[HSE06 on r2SCAN geometries] underdense amorphous InGaZnO4 of density 5.53 g/cm³, O atom (bonded to 2 Ga and 1 Zn at 1.87 to 1.97 Å), defect-free, quenched sample 3 (remark: such values missed their lab check; a learned potential made the glass): ¹⁷O QCC (C_Q) = 4.94 MHz
[r2SCAN] amorphous phase of In-Ga-Zn-O with 3:1:2 cation stoichiometry, O atom (bonded to 2 In and 1 Ga; to 2 In, 1 Ga and 1 Zn without the defect; 2.36 Å from the defect) at an O vacancy (charge 0; the missing O was bonded to 2 In and 1 Ga; nearest metals In at 1.7 Å, In at 1.9 Å, Ga at 2.3 Å, In at 3.3 Å and In at 3.7 Å) (remark: such values missed their lab check; a learned potential made the glass; it may ionize in a larger cell): ¹⁷O QCC (C_Q) = -2.66 MHz, electric-field-gradient (EFG) asymmetry η = 0.71
[r2SCAN] amorphous phase of In-Ga-Zn-O with 2:3:1 cation stoichiometry, O atom (bonded to 3 In and 1 Zn; 3.65 Å from the defect) at an O vacancy holding two H (charge +2; as one H on metal and a hydroxyl; the missing O was bonded to 2 In, 1 Ga and 1 Zn; nearest metals Ga at 1.8 Å, In at 2.2 Å, Zn at 2.5 Å, In at 2.5 Å and In at 3.6 Å) (remark: such values missed their lab check; a learned potential made the glass): ¹⁷O QCC (C_Q) = -2.22 MHz, electric-field-gradient (EFG) asymmetry η = 0.08
[HSE06 on r2SCAN geometries] amorphous In-Ga-Zn oxide (In:Ga:Zn = 1:3:6), O atom (bonded to 1 Ga and 2 Zn; 2.88 Å from the defect) at interstitial H (charge +1; as a hydroxyl; nearest metals Ga at 2.4 Å, Zn at 2.4 Å, Zn at 2.6 Å, Ga at 3.2 Å and Zn at 3.4 Å) (remark: such values missed their lab check; a learned potential made the glass): ¹⁷O QCC (C_Q) = 5.01 MHz
[HSE06 on r2SCAN geometries] amorphous phase of In-Ga-Zn-O with 1:1:2 cation stoichiometry, O atom (bonded to 2 In and 1 Zn; 2.99 Å from the defect) at interstitial H (charge -1; as H on metal; nearest metals In at 1.8 Å, In at 2.0 Å, In at 2.9 Å, Zn at 3.0 Å and Zn at 3.0 Å) (remark: such values missed their lab check; a learned potential made the glass; usually not the lowest form at this charge; includes a lasting rearrangement of the glass): ¹⁷O QCC (C_Q) = 5.82 MHz
[r2SCAN with semicore states] amorphous In-Ga-Zn oxide (In:Ga:Zn = 10:1:1), O atom (bonded to 3 In and 1 Zn at 1.99 to 2.28 Å) (the lower in coupling of 2 such), defect-free, quenched sample 2 (remark: such values missed their lab check; a learned potential made the glass): ¹⁷O QCC (C_Q) = -1.30 MHz